{"formula": "ZnGa3ON3", "sg": "P1", "case": "Si on Ga's site, site 1a at 0.16 0.83 0.75", "xc": "r²SCAN with HSE06 band edges", "remark": "further charges may be stable", "donor ionization energy (0/1+) [eV]": 0.03}
{"formula": "cassiterite (SnO2)", "case": "potassium interstitial", "xc": "DD-RSH-CAM", "donor ionization energy (0/1+) [eV]": 0.03}
{"formula": "CaAlTaO5", "sg": "C2/c", "case": "manganese dopant on a tantalum site", "xc": "HSE", "(3−/2−) thermodynamic transition level below the conduction band edge [eV]": 1.21}
{"formula": "BaZrN2", "sg": "P4/nmm", "case": "zirconium self-interstitial", "xc": "r²SCAN with HSE06 band edges", "remark": "further charges may be stable", "donor ionization energy (0/1+) [eV]": 0.00}
{"formula": "ordered Mg0.25Cd0.75O", "sg": "Pmmm", "case": "hydrogen interstitial", "xc": "r²SCAN with HSE06 band edges", "donor ionization energy (0/1+) [eV]": 0.00}
{"formula": "ordered In0.125Ga0.875As", "sg": "F-43m", "case": "silicon dopant on a gallium site, 24g site at (0.0, 0.25, 0.25)", "xc": "r²SCAN with HSE06 band edges", "remark": "further charges may be stable", "donor ionization energy (0/1+) [eV]": 0.00}
{"formula": "CdGaAsS", "sg": "R3m", "case": "sulfur-on-arsenic antisite defect", "xc": "r²SCAN with HSE06 band edges", "donor ionization energy (0/1+) [eV]": 0.01}
{"formula": "Hg2GeO4", "sg": "Fddd", "case": "lanthanum dopant on a mercury site", "xc": "r²SCAN+rVV10 with HSE06 band edges", "donor ionization energy (0/1+) [eV]": 0.04}
{"formula": "TmAcWO6", "sg": "P312", "case": "gadolinium dopant on an actinium site", "xc": "r²SCAN with HSE06 band edges", "remark": "further charges may be stable; 4f levels left out", "donor ionization energy (0/1+) [eV]": 3.68}
{"formula": "zinc-blende GaAs", "case": "silver interstitial", "xc": "HSE", "donor ionization energy (0/1+) [eV]": 0.00}
{"formula": "4H-SiC", "case": "cadmium dopant on a carbon site, 2b position, fractional coordinates 1/3, 2/3, 0.44", "xc": "r²SCAN with HSE06 band edges", "remark": "further charges may be stable", "donor ionization energy (0/1+) [eV]": 1.16, "acceptor ionization energy (1−/0) [eV]": 2.75, "(1−/0) thermodynamic transition level below the conduction band edge [eV]": 0.39}
{"formula": "InNbO4", "sg": "C2/m", "case": "titanium dopant on a niobium site", "xc": "r²SCAN with HSE06 band edges", "remark": "further charges may be stable", "(1−/0) thermodynamic transition level below the conduction band edge [eV]": 3.86}
{"formula": "Ag2MgGeO4", "sg": "I-4", "case": "fluorine dopant on an oxygen site", "xc": "r²SCAN with HSE06 band edges", "donor ionization energy (0/1+) [eV]": 0.05}
{"formula": "Ba4Sb6O19", "sg": "I23", "case": "hydrogen interstitial", "xc": "r²SCAN with HSE06 band edges", "donor ionization energy (0/1+) [eV]": 0.05}
{"formula": "wurtzite ZnO", "case": "lanthanum dopant on a zinc site", "xc": "HSE", "remark": "further charges may be stable", "donor ionization energy (0/1+) [eV]": 0.03}
{"formula": "tetragonal BaTiO3", "case": "silicon dopant on an oxygen site, site 1b, x/a = 0.5, y/b = 0.5, z/c = 0.04", "xc": "r²SCAN with HSE06 band edges", "remark": "further charges may be stable; By its imaginary polar vibration the perfect crystal would distort at 0 K, and these numbers are for the undistorted form", "donor ionization energy (0/1+) [eV]": 0.00}
{"formula": "BiNbO4", "sg": "P-1", "case": "niobium-site vacancy, site multiplicity 2, Wyckoff letter i, coordinates 0.26, 0.67, 0.18", "xc": "HSE", "remark": "further charges may be stable", "(1−/0) thermodynamic transition level below the conduction band edge [eV]": 3.26, "(5−/1−) thermodynamic transition level above the valence band edge [eV]": 1.48, "(5−/1−) thermodynamic transition level below the conduction band edge [eV]": 2.36}
{"formula": "ordered ZnSe0.25S0.75", "sg": "R3m", "case": "aluminum dopant on a zinc site, on the 3a site, fractional coordinates 0, 0, 0", "xc": "r²SCAN with HSE06 band edges", "donor ionization energy (0/1+) [eV]": 0.03}
{"formula": "wurtzite GaN", "case": "lithium interstitial", "xc": "HSE", "donor ionization energy (0/1+) [eV]": 0.03}
{"formula": "zinc-blende InP", "sg": "F-43m", "case": "interstitial Na", "xc": "DD-RSH-CAM", "donor ionization energy (0/1+) [eV]": 0.00}
{"formula": "Ruddlesden–Popper Nd2Ti2O5S2", "case": "hydrogen interstitial", "xc": "r²SCAN with HSE06 band edges", "remark": "4f levels left out", "donor ionization energy (0/1+) [eV]": 0.00}
{"formula": "Sr3TeS2", "sg": "Immm", "case": "Cl on S's site", "xc": "r²SCAN+rVV10 with HSE06 band edges", "donor ionization energy (0/1+) [eV]": 0.04}
{"formula": "RbNbO3", "sg": "P4mm", "case": "barium dopant on a rubidium site", "xc": "r²SCAN with HSE06 band edges", "donor ionization energy (0/1+) [eV]": 0.01}
{"formula": "bixbyite In2O3", "case": "zirconium dopant on an indium site, Wyckoff position 24d at (0.28, 0, 0.25)", "xc": "r²SCAN with HSE06 band edges", "remark": "Its formation energy is below zero at every Fermi level, so either the crystal takes up this defect in bulk, or a competing phase that would limit it isn't listed", "donor ionization energy (0/1+) [eV]": 0.03}